Computed values

crystal	system	functional	remark	result
O interstitial near the amorphous HfO2/amorphous InGa3Zn2O8 interface	2.5 Å from interface 1 inside amorphous HfO2, coordinated by 2 Hf + 1 O in the +2 charge state and by 3 Hf + 1 Zn in the -2 state	hybrid DFT (HSE06)	one site in one model; the defect moves or rebonds away from this site	net spin moment (charge state +1) 1 μB; length of the O atom's shortest bond, to Zn (charge state +1) 1.959 Å; intrinsic atomic orbital (IAO) charge of the O atom (charge state +1) -0.91 e; largest Hirshfeld spin of one atom, on O (charge state +1) 0.49 μB
regular Si-Si bond with added H and F near the interface of SiO2 on Si(001) (model 2)	located in Si, interface 1 at a distance of 1.9 Å	hybrid DFT (HSE06)	one site in one model	net spin moment (charge state 0) 0.00 μB
near-interface V_P at the Al2O3/InP(001) interface, In-terminated	1.9 Å into the InP from interface 2, the lower cation-terminated (001) face of InP against Al2O3, at a site bonded to 4 In	hybrid DFT (HSE06)	one site in one model	net spin moment (charge state -3) 0.00 μB; shortest distance across the vacancy, In-In (charge state -3) 3.04 Å
an O vacancy with 2 La in place of 2 Hf beside it near the interface of amorphous HfO2 on amorphous SiO2	5.5 Å into the amorphous HfO2 from interface 1	hybrid DFT (HSE06)	one site in one model	net spin moment (charge state -1) 1 μB; largest Hirshfeld spin of one atom, on Hf (charge state -1) 0.23 μB
a Si dangling bond (backed by two Si and one O) with added SH near the interface of HfSiO4 on Si(001)	0.6 Å into the Si from interface 2, the lower (001) face of Si against HfSiO4	hybrid DFT (HSE06)	one site in one model	net spin moment (charge state 0) 0.00 μB
H_i in the interfacial region of Al2O3 on Ge(001)	Δz = 3.9 Å into Ge from interface 1 (top (001) face, Ge against Al2O3), 2 Ge bonded in the +1 state, 1 Ge in the -1 state	hybrid DFT (HSE06)	one site in one model	net spin moment (charge state +1) 0.00 μB; length of the H atom's shortest bond, to Ge (charge state +1) 1.661 Å; intrinsic atomic orbital (IAO) charge of the H atom (charge state +1) -0.10 e
complex of one nitrogen vacancy and 2 fluorine atoms near the interface of Al2O3 on Al0.25Ga0.75N(0001)	interface 1 (Al2O3 on Ga-polar Al0.25Ga0.75N(0001)), 1.5 Å into the Al0.25Ga0.75N	hybrid DFT (HSE06)	one site in one model	net spin moment (charge state +1) 0.00 μB
interstitial O near SiO2 on polar Al0.25Ga0.75N faces	0.4 Å into the amorphous SiO2 from interface 2, the N face, (000-1), of Al0.25Ga0.75N against SiO2, bonded to 1 N + 1 Si at charge +1, bonded to 1 Al + 1 Ga + 1 Si at charge -2	hybrid DFT (HSE06)	one site in one model	net spin moment (charge state +1) 1 μB; length of the O atom's shortest bond, to N (charge state +1) 1.478 Å; intrinsic atomic orbital (IAO) charge of the O atom (charge state +1) -0.56 e; largest Hirshfeld spin of one atom, on N (charge state +1) 0.76 μB